RPBE//r2SCAN+rVV10 predicts that the etch step (*Si)SiCl3 → *SiCl + SiCl2(g) (SiCl2 leaving; once the site has reacted with 2 Cl2) on Si(100) 2×1 with both atoms of every dimer bearing one Cl (1.18 nm^2 surface supercell) (remark: r2SCAN+rVV10 missed its lab check on barriers; includes the strain of a crowded layer) has a ΔE‡ of 0.67 eV, an ETS − E_products(ads) of 0.69 eV and an overall activation barrier including product desorption (maximum energy increase from any state to a subsequent one) of 0.67 eV. rev-vdW-DF2 gives the reaction SiIN(C(CH3)(NCH(CH3)2))(CH(CH3)2)* → SiN(C(CH3)(NCH(CH3)2))(CH(CH3)2)* + I* on Ni-terminated δ-Ni2Si(100) (axes b < a < c) (remark: this method missed its lab check; the barrier may be too low, as DFT didn't follow the whole path) a reaction barrier measured from the adsorbed reactant of 0.05 eV. r2SCAN (VASP) gives Te_Al at the (111) CTB in Al (Fm-3m) (remark: not checked against measurements) an E_seg at the site nearest the fault plane, negative for binding of -0.129 eV. r2SCAN+rVV10 gives a rearranged form of amorphous Al2O3 with OH, after adsorbing 1.8 HF per nm² (1.11 nm² cell) (remark: a rebuilt layer, which a real surface needn't reach; one patch of a glass that a learned potential made) a mean net atomic charge (Bader) before modification, surface Al that gains 2 added F neighbors of 2.57 e, an avg. Bader partial charge, surface Al carrying 2 added F, after modification of 2.60 e, an avg. Al-O back bond length, surface before modification, intact bonds, surface Al with 2 added F of 1.834 angstrom and a mean d(Al–O) of intact back bonds, post-modification, surface Al with 2 added F of 1.795 angstrom. rev-vdW-DF2 predicts that the reaction Ta(N(CH3)2)(NH3)* → Ta(N(CH3)2)* + NH3* on N-terminated ε-TaN(10-11) has a d(Ta–N) at the transition state for the bond being cleaved of 3.23 angstrom, a ν_imag of the transition state (magnitude, slab frozen) of 50 cm-1, a transition-state net Bader charge of the adsorbate of 0.81 e and a ZPE difference between transition state and initial state of -0.02 eV. RPA gives the Σ19 (331)[1-10] symmetric tilt grain boundary in diamond-cubic C (remark: not checked against measurements; a coarse k-mesh) a grain boundary energy per unit area of 1.845 J/m2. RPBE//rev-vdW-DF2 gives the surface reaction Al(C2H5)F2_ads → Al(C2H5)F_ads + F_ads on IrAl(110), Al/Ir termination (remark: this method puts whole depositions too far uphill) a reaction energy with each species adsorbed separately of 0.61 eV. HSE06 hybrid DFT gives Be on In's site in zinc-blende InAs (F-43m) (charge -1) a beryllium–arsenic distance for the 4 closest arsenic neighbors of 2.35 angstrom and a spring constant along the Be–As axis for each of the 4 nearest As atoms of 2.8 eV/Å². HSE06 on r2SCAN geometries predicts that Cu_i at the core of the mixed threading dislocation with b = 1/3⟨11-23⟩ in GaN (P63mc) (slip vector 1/3⟨11-23⟩, slip plane (1-100), line sense [0001], minimum-energy core found, single defect in a cell 10.4 Å long along the line) (remark: not checked against measurements) has a ground-state charge of the core-segregated defect with EF at the middle of the band gap of 1 e, a thermodynamically stable defect charge state in bulk, midgap Fermi level of 1 e and a charge transition level ε(+1/-1) at the dislocation core, relative to the bulk VBM of 1.89 eV. scalar-relativistic Hartree-Fock predicts that the Cl–I pair (neutral atoms, isolated) (lowest state found, referenced to the free atoms) (remark: not checked against measurements) has an E_int at R = 0.6 Å of 968.7 eV, an E_int at R = 0.7 Å of 583.1 eV, an E_int at R = 0.8 Å of 369.7 eV, an E_int at R = 0.9 Å of 247.1 eV, an E_int at R = 1 Å of 168.4 eV and an E_int at R = 1.1 Å of 115.8 eV. r2SCAN meta-GGA predicts that Mg on Hf's site next to Sn on Hf's site in monoclinic HfO2 (P21/c) (charge 0) (remark: such values missed their lab check, which had only other elements) has a Hf 4f initial-state CLS (binding-energy scale, perfect-crystal reference) of one atom at a distance of 4.4 Å from the defect centre of -0.14 eV and a Hf 4f initial-state CLS (binding-energy scale, perfect-crystal reference) of one atom at a distance of 4.5 Å from the defect centre of 0.06 eV. r2SCAN meta-GGA gives an In atom (bonded to 6 O; 3.33 Å from the defect) at an O vacancy holding two H (charge 0; as two H on metals; the missing O was bonded to 2 In and 2 Zn; nearest metals Zn at 1.9 Å, In at 2.1 Å, In at 2.2 Å, Zn at 3.0 Å and Zn at 3.3 Å) in amorphous In-Zn mixed oxide with a molar In-to-Zn ratio of 1:2 (remark: such values missed their lab check, which had only other elements; a learned potential made the glass) a ¹¹⁵In NQCC (C_Q) of 251 MHz and an electric-field-gradient (EFG) asymmetry η of 0.43. LAK on r2SCAN geometries predicts that an In atom (bonded to 5 O and 1 H; to 6 O without the defect; 1.94 Å from the defect) at an O vacancy holding one H (charge +1; as H on metal; the missing O was bonded to 3 In and 1 Zn; nearest metals Zn at 2.1 Å, In at 2.1 Å, In at 2.6 Å, In at 2.8 Å and Ga at 3.0 Å) in amorphous InGaZnO4 (remark: such values missed their lab check, which had only other elements; a learned potential made the glass; the structure isn't a minimum in HSE06) has a ¹¹⁵In NQCC (C_Q) of -236 MHz. PBEsol (partly with r2SCAN force constants) + T-matrix and Boltzmann transport predicts that Sb replacing Si (Sb(Si)) in β-Si3N4 (1×10²⁰ cm⁻³ defects in the -1 charge state, Sb displaced on relaxation into an interstitial–vacancy-like pair, without phonon–carrier scattering) (remark: the same calculation in r2SCAN missed its lab check on dopants that give free carriers; the defect's scattering is probably a little low; this method makes the pure crystal's conductivity far too high) has an average rate of phonon scattering by defects at 2 THz of 5.1 ns⁻¹, an average rate of phonon scattering by defects at 3 THz of 200 ns⁻¹, an average rate of phonon scattering by defects at 4 THz of 130 ns⁻¹, an average rate of phonon scattering by defects at 6 THz of 150 ns⁻¹, an average rate of phonon scattering by defects at 8 THz of 190 ns⁻¹ and an average rate of phonon scattering by defects at 12 THz of 150 ns⁻¹. B2GP-PLYP-D3(BJ)//ωB97X-D3(BJ) predicts that gaseous Zr(OMe)4(CO) (name: carbonyltetramethoxozirconium) (remark: not checked against measurements) has a vertical ionization energy of 9.44 eV, an AIE of 8.58 eV, an EA_adiab of 0.30 eV and an anion vertical detachment energy of 1.50 eV. CCSD(T)//PBE0-D3(BJ) gives the gas-phase reaction GeMe3(NEt2) → GeHMe3 + EtN=CHMe (remark: not checked against measurements) a reaction enthalpy at 298 K of 81.8 kJ mol⁻¹. rev-vdW-DF2 on r2SCAN+rVV10 geometries predicts that Pb (single atom) / free-standing pristine 1L GaS (remark: not checked against measurements; assumes that the spin changes freely) has a barrier to cross the sheet from its landing position of 2.72 eV. RPBE//rev-vdW-DF2 gives the reaction Mo(C6H6)2* + O* → Mo(cyclo[CCHCHCHCHCH])(C6H6)* + OH* on Mo(110) an E_act vs. separately adsorbed reactants of 1.45 eV. r2SCAN+rVV10 gives Al(NMe2)3 adsorbed on bare NiAl(110) (intact molecule, surface coverage 1.08 nm^-2) a minimum Al-Ni distance between adsorbate Al and surface Ni of 2.37 angstrom, a minimum N-Al distance between adsorbate N and surface Al of 2.04 angstrom, a maximum change in Al–N bond length upon adsorption of 0.211 angstrom, a maximum change in C–N bond length upon adsorption of 0.034 angstrom and a maximum change in C–H bond length upon adsorption of -0.010 angstrom. r2SCAN-D4/SMD//B3LYP-D4 gives the aqueous cleavage of the Si-Si bond of Si(SiH3)(CH3)(OH)-SiH3 (a cluster model of silicon with carbon) by HF (3 further explicit waters, etchant at 1 mol/L, associative path) (remark: this method missed its lab check) a maximum Gibbs energy rise from the reactants or any minimum to a later transition state at 25 °C of 87.3 kJ mol⁻¹ and a log10(k_Eyring/s⁻¹) per bond at 25 °C with 1 mol/L etchant of -2.5. HISS gives Pt replacing Hf (Pt(Hf)) in ZrHfO4 (Pc) (net magnetization 0 μB (q = 0), 1 μB (q = -1)) (remark: the host also self-traps holes; such values missed their lab check) a full width at half maximum of the emission band at 0 K for hole capture at charge -1 of 0.50 eV. HISS predicts that a regular O atom near the interface of amorphous HfO2 on amorphous In3GaZn2O8 (3.4 Å into the amorphous HfO2 from interface 1, total charge +1, reaction: among the atoms of O-H, a step that breaks O-H and forms Zn-O and O-H) (remark: one path at one site in one model; not checked against measurements) has a total-energy change from initial to final state of 0.00 eV. scalar-relativistic ωB97M-V predicts that an isolated pair of neutral He and Sr atoms (lowest electronic state found, relative to the separate atoms) (remark: not checked against measurements) has an E_int at R = 0.7 Å of 78.61 eV, an E_int at R = 0.8 Å of 52.01 eV, an E_int at R = 0.9 Å of 35.80 eV, an E_int at R = 1 Å of 25.21 eV, an E_int at R = 1.1 Å of 17.89 eV and an E_int at R = 1.2 Å of 12.69 eV. r2SCAN on r2SCAN+rVV10 geometries gives a surface Ru atom (bonded to 9 Ru, and to N of the adsorbate; 0.1 Å above the adsorbate-free surface's top heavy atom) beside the adsorbed product of the step NH3 → NH2* + H* (NH3 dissociates at a bond to H) on bare Ru(0001) (coverage 0.99 per nm²) (remark: the product may have lower forms) a ground-state partial charge on Ru from Bader analysis of 0.14 e and a net Bader charge of the core-ionized ruthenium atom, core-hole charge included of -0.15 e. PBEsol ΔSCF on HSE06 geometries predicts that a Si atom (bonded to 3 O at 1.70 to 1.75 Å and 1 Hf at 2.90 Å; 1.4 Å from the defect's centre; 0.6 Å into the amorphous SiO2 from the interface) at an O vacancy (charge -1; spin moment 1 μB; 0.2 Å into the monoclinic HfO2 from the interface) in a stack of amorphous SiO2 with a monoclinic HfO2(001) overlayer (remark: atoms' shifts narrowly missed their lab check; one small model of the interface; the mean of any spin-split line; the frozen core made Si's shifts 12% too large in test molecules) has a Si 2p core-level shift relative to the same atom in the defect-free structure of -1.88 eV. r2SCAN on HSE06 geometries gives a defect pair of antisite O on the N sublattice and a H interstitial (O(N)–H(i)) in sinoite (Si2N2O) (charge -1, spin 1/2, about C1 symmetry, nucleus: Si with 1 O at 1.63 Å and 3 N at 1.73 Å, 4.99 Å from the atom with the most spin) (remark: this charge is never the stable one) a net spin within the atom's Voronoi cell of 0.010 electrons. HSE06-D3//r2SCAN+rVV10 gives RuCp2 adsorbed on α-cristobalite SiO2(101) with 4.9 single silanols per nm² (intact molecule, surface coverage 0.61 nm^-2) (remark: the same calculation in r2SCAN+rVV10 missed its lab check) an E_ads (negative for stable adsorption) of -0.86 eV. r2SCAN+rVV10 gives Si-for-Zr substitution at the (100)-plane 180° ferroelectric domain wall in o-phase (Pca2_1) ZrO2 (defect at (0, 0, 0) of the nonpolar prototype cell, charge state 0, one per 51 Å² of a wall that preserves the tetragonal pattern and polar-layer registry and moves with each O staying in its cation tetrahedron) (remark: not checked against measurements; the defect partly reverses its neighbours; the wall slides freely from some places; the fixed cell favours places midway through a step; depends on the cell's width; a well on the path isn't counted; only estimated from the clean wall's barrier) an overall barrier to wall passage through the defect, lower-barrier direction of 0.585 eV and an Ea for domain-wall motion past the defect (overall, hard direction) of 1.045 eV. detailed balance with unit sticking on rev-vdW-DF2 predicts that HN(CH3)2* on W(110) (remark: this method missed its lab check on binding energies) has a log10 of the thermal desorption rate constant k_des in s⁻¹ at 200 °C of 3.0, a log10 of the thermal desorption rate constant k_des in s⁻¹ at 300 °C of 5.4 and a log10 of the thermal desorption rate constant k_des in s⁻¹ at 400 °C of 7.0. DFT (PBEsol) gives monoclinic (P21/c) Hf0.5Zr0.5O2 with La on 6.25% and Ge on 3.12% of cation sites and compensating vacancies on 1.56% of O sites (0 GPa, Zr15Hf14La2GeO63 quasirandom supercell, single configuration) (remark: not checked against measurements) a calculated energy band gap (counting any defect levels) of 3.44 eV. ωB97M-V//ωB97X-D3(BJ) gives the gas-phase dissociative ionization e⁻ + WO2H(OiPr) → WO2(OiPr) + H⁺ + 2 e⁻ (remark: not checked against measurements) an Eth (thermochemical, 0 K) of 16.90 eV. r2SCAN+rVV10 predicts that HfCl4 adsorbed on a full inhibitor layer of butylphosphonic acid (bound by BuPO3H2 → PC4H10O3* + H*; 3.8 per nm²) on bare C54 TiSi2(001) surface (simulation cell cross-section 1.57 nm²) (remark: the slab has a lower form) has a d(Hf_mol···O_inh), shortest of 2.13 angstrom, a height of the precursor's Hf relative to the undisturbed layer's topmost non-H atom of -2.1 angstrom and an adsorbate net charge from Bader analysis of -0.07 e.